First-principles data

bilayer of α-In2Se3-type In2S3 (fourfold side down) midway between AbBcA BaAcB and AbBcA CbBaC stacking, site letters run upward through the stack, cations lowercase and anions uppercase
functional: HSE06-D3(BJ) on r²SCAN+rVV10 geometries
remark: not checked against measurements; a layer's own planes slip at some shifts, so it may keep its form only by symmetry
potential step (top vacuum minus bottom vacuum): -3376.8 mV

antiparallel bilayer of SnS2 on H-MoTe2 in AbA CbA stacking, sites labeled bottom to top, uppercase for anions and lowercase for cations, strained to the same lattice parameter
functional: rev-vdW-DF2
remark: not checked against measurements
potential step (top vacuum minus bottom vacuum): -252.7 mV
frequency of the shearing vibration between rigid layers: 18.6 cm⁻¹
layer-breathing mode (LBM) frequency for rigid layers: 28.6 cm⁻¹

5-layer WSe2 with AbA BcB CaC AbA BcB stacking, site letters run upward through the stack, cations lowercase and anions uppercase
functional: HSE06-D3(BJ) on r²SCAN+rVV10 geometries
remark: not checked against measurements
potential step (top vacuum minus bottom vacuum): -182.6 mV
2D sheet polarization normal to the plane (positive toward the top): -1.617 pC/m

an antiparallel bilayer of GaSe-type AlTe on InSe midway between AbbA BaaB and AbbA CbbC stacking, sites lettered from the bottom, anions in capitals, strained to a common lattice
functional: rev-vdW-DF2
remark: not checked against measurements
potential step (top vacuum minus bottom vacuum): 166.2 mV

bilayer PtSe2 (antiparallel, AbC AcB stacking), in-plane lattice strained -4% along both axes, site letters run upward, cations lowercase and anions uppercase
functional: rev-vdW-DF2
remark: not checked against measurements
potential step (top vacuum minus bottom vacuum): 73.5 mV
frequency of the shearing vibration between rigid layers: 16.4 cm⁻¹
layer-breathing mode (LBM) frequency for rigid layers: 24.1 cm⁻¹
avg. ESP at upper-layer atoms minus avg. ESP at lower-layer atoms: 61.6 mV

polar AbA BcB configuration of parallel bilayer MoSe2, in-plane lattice strained +4% along both axes, site letters run upward, cations lowercase and anions uppercase
functional: HSE06-D3(BJ) on r²SCAN+rVV10 geometries
remark: not checked against measurements
potential step (top vacuum minus bottom vacuum): -61.0 mV

an antiparallel bilayer of SnSe2 on GaSe in AbbA AcB stacking, sites lettered from the bottom, anions in capitals, strained to a common lattice
functional: rev-vdW-DF2
remark: not checked against measurements
potential step (top vacuum minus bottom vacuum): -63.0 mV

antiparallel bilayer of CdI2-type CaCl2 on InSe in AbbA AcB stacking, sites labeled bottom to top, uppercase for anions and lowercase for cations, strained to the same lattice parameter
functional: HSE06-D3(BJ) on r²SCAN+rVV10 geometries
remark: not checked against measurements
potential step (top vacuum minus bottom vacuum): 53.8 mV

a bilayer of MoSSe (S-Mo-Se from the bottom) in AbA BcB stacking, sites lettered from the bottom, anions in capitals
functional: optB86b-vdW
remark: not checked against measurements
potential step (top vacuum minus bottom vacuum): 1329.5 mV
frequency of the shearing vibration between rigid layers: 20.6 cm⁻¹
layer-breathing mode (LBM) frequency for rigid layers: 32.6 cm⁻¹

stack of α-In2Se3 (fourfold side up), α-In2Se3 (fourfold side down) and α-In2Se3 (fourfold side down) (bottom to top) in AcBbA CbBaC AbBcA stacking, site letters run upward through the stack, cations lowercase and anions uppercase
functional: LDA
remark: not checked against measurements; rough, as the gap is nearly or fully closed
potential step (top vacuum minus bottom vacuum): -735.7 mV
2D sheet polarization normal to the plane (positive toward the top): -6.514 pC/m

bilayer of GaSe-type In2SSe (Se-In-In-S from the bottom) on InSe midway between AbbA BccB and AbbA CaaC stacking, sites labeled bottom to top, uppercase for anions and lowercase for cations, strained to the same lattice parameter
functional: HSE06-D3(BJ) on r²SCAN+rVV10 geometries
remark: not checked against measurements
potential step (top vacuum minus bottom vacuum): -182.4 mV

5-layer stack of BN in Ab Ca Bc Ca Ab stacking, site letters run upward through the stack, cations lowercase and anions uppercase
functional: HSE06-D3(BJ) on r²SCAN+rVV10 geometries
remark: not checked against measurements
potential step (top vacuum minus bottom vacuum): 0.0 mV
2D sheet polarization normal to the plane (positive toward the top): 0.000 pC/m